* half-monolayer (2×1) phase of O in triply coordinated sites on Mo(110), surface Mo atom (bonded to O and 10 Mo, and to C and In of the adsorbate; 1.1 Å below the adsorbate-free surface's top heavy atom) beside reacted InMe3 (split into CH3In (on Mo) and 2 × CH3 (on Mo)), at a coverage of 0.89/nm²: r2SCAN+rVV10 (remark: other products may be lower) Mo-O bond distance 2.10 Å, shortest Mo-Mo bond distance 2.62 Å, max. Mo-Mo bond distance 3.23 Å, bond length between surface Mo and adsorbate C 2.35 Å, bond length between surface Mo and adsorbate In 3.06 Å
* pristine Al(111), Mo atom (in ClMoO2; bonded to 2 O and Cl, and to Al of the surface) of the adsorbed product of the step MoO2Cl2 → MoO2Cl* + Cl*, at a coverage of 0.91/nm²: r2SCAN+rVV10 (remark: not fully relaxed in its magnetic state; the product may have lower forms) Mo-O bond distance 1.83 Å, Mo-Cl bond distance 2.31 Å, bond length between adsorbate Mo and surface Al 2.53 Å, height relative to the topmost heavy atom of the surface before adsorption 2.1 Å
* α-cristobalite SiO2(101) with 4.9 single silanols per nm², Mo atom (in Cl4HMoO; bonded to O and 4 Cl, and to O of the surface) of the adsorbed product of the step O-H* + MoOCl4 → O-MoCl4(OH)*, coverage 0.61 per nm²: r2SCAN+rVV10 (remark: the product may have lower forms) Mo-O bond distance 1.81 Å, min. Mo-Cl bond distance 2.28 Å, longest Mo–Cl bond 2.46 Å, bond length between adsorbate Mo and surface O 1.87 Å, height relative to the topmost heavy atom of the surface before adsorption 1.5 Å